Ba2MgC6O6N6 [R-3], (0001) surface, ending in Ba over C3O3N3 by r2SCAN => outer atoms move out from slab middle (Ba) -0.42 Å
Ba3(BO3)2(10-11) [R-3c], outermost layer O, subsurface BaBO by r2SCAN => outer atoms move out from slab middle (O) -1.72 Å
Zn2SiO4 phase III(011), outermost layer O, subsurface Zn, O and ZnO by r2SCAN => outer atoms move out from slab middle (O) 0.01 Å
AgB3O5(010) [Pna21], outermost layer BO, subsurface O by r2SCAN => outer atoms move out from slab middle (B) 0.01 Å, outer atoms move out from slab middle (O) 0.07 Å
B2AsP [I-42d], (001) surface, ending in half a plane of B over AsP by r2SCAN => outer atoms move out from slab middle (B) -0.57 Å
MgPdSi(001) [P21/c], outermost layer Pd, subsurface Mg by r2SCAN => outer atoms move out from slab middle (Pd) -0.16 Å
HgTe [F-43m], (100) surface, ending in half a plane of Hg over Te by r2SCAN+rVV10 => outer atoms move out from slab middle (Hg) -1.42 Å
Zn3BeSe4(100) [P-43m], outermost layer a half-occupied layer of Zn, subsurface 2 Se by r2SCAN => outer atoms move out from slab middle (Zn) -1.17 Å
wurtzite AlSb [P63mc], (21-30) surface, ending in AlSb over AlSb by r2SCAN+rVV10 => outer atoms move out from slab middle (Al) -0.64 Å, outer atoms move out from slab middle (Sb) 0.22 Å
Ca2SeS [R-3m], (10-14) surface, ending in Ca2SeS over Ca2SeS by r2SCAN => outer atoms move out from slab middle (Ca) -0.08 Å, outer atoms move out from slab middle (Se) 0.10 Å, outer atoms move out from slab middle (S) -0.03 Å
lisiguangite (BiCuPtS3), (100) face, outermost layer Bi, subsurface Cu, 3 S, Bi, 2 Pt, Cu and 3 S by r2SCAN => outer atoms move out from slab middle (Bi) -0.21 Å
Bi4(P2Se6)3(001) [P-1], outermost layer Se, subsurface Se and 3 Se by r2SCAN+rVV10 => outer atoms move out from slab middle (Se) 0.12 Å